Hf2FeIn (space group P4/mmm), Co substituting for Fe, x_Co = 25%
functional: r2SCAN meta-GGA
D(E) averaged from about 0.4 eV below to about 0.4 eV above E_F: 0.683 states/eV per atom
spin polarization P close to the Fermi level: 11.49 %
largest local magnetic moment (spin contribution): 1.313 μB

Ca3Mg2In3 (010) surface (space group Immm), film 4.9 angstroms in thickness
functional: r2SCAN meta-GGA
surface energy γ: 0.51 J m-2

Na2TiO3 (001) surface (space group C2/c), film 5.0 angstroms in thickness
functional: PBEsol+U
E_vac − E_CBM: 0.79 eV

pyrite-type plumbic oxide (space group Pa-3), Hf substituting for Pb, substitution level 1/8
functional: SevenNet-l3i5 (machine-learned potential)
substitution energy E_sub: -7.54 eV